{"compound": "MgFeSn2O6", "space_group": "R3", "system": "neutral Sn interstitial, 40-atom cell", "method": "HSE06 hybrid DFT", "near-Fermi-level density of states (DOS, window half-width ≈ 0.4 eV) [states/eV per atom]": 0.000, "total spin moment per cell [μB]": 16, "maximum local spin moment [μB]": 3.561}
{"compound": "tetragonal MoPd4", "space_group": "I4/m", "system": "H(i)⁰, 30-atom cell", "method": "HSE12s", "near-Fermi-level density of states (DOS, window half-width ≈ 0.4 eV) [states/eV per atom]": 0.560}
{"compound": "orthorhombic Pb4SnS4Se", "space_group": "Imm2", "method": "HISS+SOC", "calculated electronic band gap [eV]": 0.25}
{"compound": "cubic Mg2Ge (1 1 1) surface", "system": "7.4 Å film", "method": "DFT (PBEsol)", "calculated smallest direct gap [eV]": 0.777, "lab value": "bulk Mg2Ge (antifluorite, Fm-3m): smallest direct gap = 1.64 eV (E0 transition at k = 0, tentative assignment, electroreflectance)"}
{"compound": "orthorhombic LuBiO3", "space_group": "Pnma", "system": "Sb(Bi), 25% Sb", "method": "HSE12", "calculated max. energy gap near EF [eV]": 4.239, "calculated HOMO-LUMO gap [eV]": 4.239}
{"compound": "orthorhombic NbWSSe3", "space_group": "Pmn21", "method": "r2SCAN+D3(BJ)", "formation enthalpy [eV per atom]": -0.88}
{"compound": "trigonal Hf6IrSb2", "space_group": "P31m", "system": "Pb(Sb), 1 in 6", "method": "optB88-vdW", "near-Fermi-level density of states (DOS, window half-width ≈ 0.4 eV) [states/eV per atom]": 0.706}
{"compound": "monoclinic CdZn5S5Se", "space_group": "Cm", "system": "V(Zn)⁰ (site 4 of 5), 36-atom cell", "method": "r2SCAN meta-GGA", "mean outward NN displacement Δr around the defect [Å]": 0.020, "maximum displacement of a host atom from its unrelaxed position [Å]": 0.096}
{"compound": "orthorhombic SiSe2", "space_group": "Ibam", "system": "Pd(Si), 1 in 16", "method": "HSE06+D3(BJ)", "calculated HOMO-LUMO gap [eV]": 1.293}
{"compound": "tetragonal Zr2GaSb3", "space_group": "P-4m2", "system": "Zn(Ga), 1 in 4", "method": "r2SCAN meta-GGA", "substitution energy E_sub [eV]": 0.35}
{"compound": "SrMgAg", "system": "thin film exposing the (100) face, about 8 Å thick (on the ordered crystal's own axes), with Au for the outermost Ag", "method": "HSE06 hybrid DFT", "near-Fermi-level density of states (DOS, window half-width ≈ 0.2 eV) [states/eV per atom]": 0.331}
{"compound": "Pd7AlGe2", "space_group": "I4/mmm", "system": "(100) surface, 8.0 Å film", "method": "r2SCAN+D3(BJ)-ATM", "surface energy σ [J/m2]": 1.58}
{"compound": "monoclinic GeBiGaTe4", "space_group": "C2/m", "method": "r2SCAN+rVV10", "unit-cell parameter a [Å]": 27.57, "b-axis length [Å]": 4.190, "lattice constant c [Å]": 7.290, "volumetric mass density [g cm⁻³]": 6.828, "mean nearest-neighbour distance [Å]": 2.864, "lattice parameter β (conventional cell) [°]": 95.54}
{"compound": "cubic TiVCoAl (1 1 0) surface", "space_group": "F-43m", "system": "4.2 Å film", "method": "r2SCAN meta-GGA", "WF [eV]": 4.06}
{"compound": "CsCl-type VRu", "system": "Pb(V), 1 in 16", "method": "r2SCAN+SOC", "remark": "doubtful: it includes the strain energy of another functional's geometry", "substitution energy E_sub [eV]": 1.92}
{"compound": "Cu2WO5", "space_group": "C2/m", "system": "P substituting for O (4-fold site), 1 in 20", "method": "PBEsol+DMFT", "maximum PM-phase persistent d-shell moment [μB]": 0.890, "largest instantaneous d-shell magnetic moment [μB]": 0.963}
{"compound": "cubic TiRh7", "space_group": "Fm-3m", "system": "Rh(Ti)⁰, 32-atom cell, Ti-rich", "method": "HSE06 hybrid DFT", "remark": "doubtful: it includes the strain energy of another functional's geometry", "formation energy [eV]": 3.85}
{"compound": "trigonal InAl3N2P2 (11-20) surface", "space_group": "P3m1", "system": "3.5 Å film", "method": "HSE06 hybrid DFT", "calculated smallest direct gap [eV]": 2.633}
{"compound": "monoclinic Ga2Ge2O7", "space_group": "P21/c", "system": "Cr(Ge), 1 in 8", "method": "r2SCAN meta-GGA", "total spin moment per cell [μB]": 2}
{"compound": "Y5NiSe4", "space_group": "I4/m", "system": "(100) surface, 8.9 Å film", "method": "r2SCAN+rVV10", "remark": "doubtful: the average over energy may be far from the value at the Fermi level itself, and can even change the other way", "near-Fermi-level density of states (DOS, window half-width ≈ 0.2 eV) [states/eV per atom]": 0.660}
{"compound": "trigonal BaRhBiO6", "space_group": "P312", "method": "DFT (PBEsol)", "GH [GPa]": 29.97, "E_VRH [GPa]": 80.18, "stiffness matrix element C11 [GPa]": 160.1, "stiffness matrix element C12 [GPa]": 96.27, "stiffness matrix element C13 [GPa]": 50.73, "stiffness matrix element C33 [GPa]": 87.41}
{"compound": "tetragonal Mg2ZrPt9", "space_group": "P4/mmm", "system": "Mg(Pt)⁰ (site 1 of 4), 24-atom cell, from the pure elements", "method": "r2SCAN+SOC", "remark": "doubtful: it includes the strain energy of another functional's geometry", "formation energy [eV]": 0.44}
{"compound": "CaPb2Br6", "system": "Pb(Br)⁰ (next to 3 Pb) in a sheet, 27-atom cell", "method": "HSE06 hybrid DFT", "vertical distance between the top and bottom atoms [Å]": 4.342, "mean outward NN displacement Δr around the defect [Å]": -0.093, "maximum displacement of a host atom from its unrelaxed position [Å]": 1.326}
{"compound": "tetragonal Sr4BiTe2Br (1 0 0) surface", "space_group": "I4/mmm", "system": "6.6 Å film", "method": "AM05", "IP [eV]": 3.55}